Computed values

Within r2SCAN+rVV10, V3S2Te4 (space group P3m1, trigonal) (nonmagnetic calculation) (remark: doubtful: it includes the strain energy of another functional's geometry) is found to have a ΔE with respect to the FM-initialized state of 155.4 meV per V atom. AlInZn3S6 (space group R3, rhombohedral) (constrained to the Zn3InAlSe6 lattice) was studied in HSE, where its calculated energy gap equals 2.65 eV. Within r2SCAN+SOC, MgZn3Te4 (space group P-43m) is found to have a direction-averaged hole mass m_h (harmonic mean) of 0.238 m₀. Within B3PW91, Zn3S2Se (space group P6_3mc, hexagonal) (pressurized to 2 GPa) is found to have a calculated energy gap of 3.20 eV. Within r²SCAN, Mg2Hg3Zn2Te7 (space group R3m) (-0.75% biaxial strain in the (10-10) plane) is found to have an out-of-plane strain normal to (10-10) of 0.709 %. Within HSE, ordered NaMg0.5Hg0.5F3 (space group R3, rhombohedral) (ordered R3 structure with 46% unlike-atom pairs) is found to have a ρ of 4.644 g/cm³, a nearest-neighbor distance averaged over all atoms of 2.081 Å, a unit-cell parameter a of 5.595 Å and a lattice constant c of 30.46 Å. Pt3Ag2IrMo2 (space group Pmm2, orthorhombic) (uniaxial strain ε = -1% along [001]) was studied in r²SCAN, where its N(E) within ~0.2 eV of E_F equals 0.890 states/eV per atom, its elastic strain energy equals 1.131 meV/atom and its uniaxial stress (+ tensile, − compressive) equals -2.424 GPa. Within PBEsol+DMFT, Co2Ru2GeSi (space group P4mm) is found to have a calculated energy gap of 0.00 eV. Within HSE06+D3, C10H15N3O8 (space group P1, triclinic) is found to have a distance from N to its farthest first-shell neighbor of 1.042 Å. Ge2ZrSnO6 (space group Pm, monoclinic) was studied in MACE-MPA-0 (machine-learned potential), where its E_form equals -2.01 eV/atom. PbRh2Cr (space group I4/mmm, tetragonal) was studied in GGA-PBEsol, where its N(E) within ~0.4 eV of E_F equals 0.598 states/eV per atom, its maximum spin magnetic moment on a single atom equals 2.791 μB and its element-resolved orbital moment for the most magnetic element equals -0.009 μB. InFe5 (space group P-3m1, trigonal) was studied in MS-PBEl, where its average volume per atom equals 13.0 Å³/atom. PAt3 (space group R-3, rhombohedral) ((0001)-plane biaxial strain: +0.75%) was studied in DD-PBE0, where its calculated smallest valence-to-conduction band gap at the same k-point equals 1.756 eV. Al6Co5 (space group Immm, orthorhombic) (uniaxial strain ε = -0.8% along [100]) was studied in r2SCAN+rVV10, where its N(E) within ~0.4 eV of E_F equals 0.398 states/eV per atom. ZnS (space group P3m1, trigonal) ((11-20)-plane biaxial strain: -2.4%) was studied in GGA-PBEsol, where its direction-averaged hole mass m_h (harmonic mean) equals 0.387 m₀, its elastic strain energy equals 10.32 meV/atom and its direction-averaged in-plane stress σ_ip (positive for tension) equals -3.401 GPa. Experimentally, unstrained ZnS (phase not stated) has a hole mass of 0.59 m_e. Within r2SCAN+D3(BJ)+SOC, NbTaSe (space group Imma, orthorhombic) is found to have a N(E) within ~0.4 eV of E_F of 0.536 states/eV per atom. BaSeCl (space group C2/m, monoclinic) was studied in HSE, where its E_form equals -2.09 eV/atom. Within r²SCAN, cubic perovskite YbKF3 (remark: doubtful) is found to have a direction-averaged hole mass m_h (harmonic mean) of 1.236 m₀. Within HSE, CoFeTaTi (space group F-43m, cubic) (remark: doubtful) is found to have a N(E) within ~0.2 eV of E_F of 0.302 states/eV per atom, a spin polarization P close to the Fermi level of 55.93 % and a maximum spin magnetic moment on a single atom of 2.071 μB. Si5Ge6C (space group P3m1, trigonal) (+1.5% [0001] uniaxial strain, lateral dimensions fixed) was studied in SOGGA, where its calculated energy gap equals 0.00 eV. Within r2SCAN+rVV10, Pt14CrNb (space group P-1, triclinic) (remark: doubtful: it includes the strain energy of another functional's geometry) is found to have an E_form of -0.28 eV/atom. CdH12TeO9 (space group R3, rhombohedral) (pressurized to 3 GPa) was studied in GGA-PBEsol, where its calculated energy gap equals 4.15 eV. Within GGA-PBEsol, ScY4P5 (space group I4/m, tetragonal) is found to have a N(E) within ~0.2 eV of E_F of 0.122 states/eV per atom. Within MACE-MPA-0 (machine-learned potential), ZnCoBa2Se6 (space group Fm-3m, cubic) (remark: without LO-TO splitting) is found to have a highest-frequency Γ mode without LO–TO splitting of 182 cm^-1. Within SevenNet-0 (machine-learned potential), BiPd12Y2As (space group I4/mmm, tetragonal) is found to have a C11 of 134.6 GPa, a C12 of 143.5 GPa, a C13 of 101.8 GPa, a C33 of 152.3 GPa and a C44 of 32.87 GPa. PtNiHf6 (space group Pm-3, cubic) (constrained to the Nb6NiPt lattice) was studied in HSE, where its calculated energy gap equals 0.00 eV. UAg2F6 (space group P-62m, hexagonal) was studied in GAM, where its Voigt–Reuss–Hill shear modulus equals 12.69 GPa, its Young's modulus (Voigt–Reuss–Hill average) equals 35.57 GPa, its maximum spin magnetic moment on a single atom equals 2.007 μB, its Poisson's ratio (Voigt–Reuss–Hill average) equals 0.402, its polycrystalline longitudinal sound velocity equals 3.318 km/s and its polycrystalline transverse sound velocity equals 1.345 km/s. Within GGA-PBEsol, NiPt3Ge4 (space group Pm, monoclinic) is found to have a N(E) within ~0.2 eV of E_F of 0.303 states/eV per atom, a Voigt–Reuss–Hill shear modulus of 63.78 GPa, a Young's modulus (Voigt–Reuss–Hill average) of 169.2 GPa, a Poisson's ratio (Voigt–Reuss–Hill average) of 0.327, a polycrystalline longitudinal sound velocity of 4.444 km/s and a polycrystalline transverse sound velocity of 2.254 km/s. C10H6Tl2F4N4 (space group C2/m, monoclinic) was studied in GLLB-SC, where its calculated energy gap equals 2.68 eV. Au3V (space group Pm-3m, cubic) was studied in HSE, where its magnetization M equals 0.80 μ_B/atom. AlPd2Ni3 (space group C2/m, monoclinic) was studied in GGA-PBEsol (remark: without LO-TO splitting), where its highest-frequency Γ mode without LO–TO splitting equals 291 cm^-1. ordered In0.3Ga0.3Al0.4P0.6Sb0.4 (space group Cm, monoclinic) was studied in PET-OMat-S (machine-learned potential), where its E_form equals -0.23 eV/atom.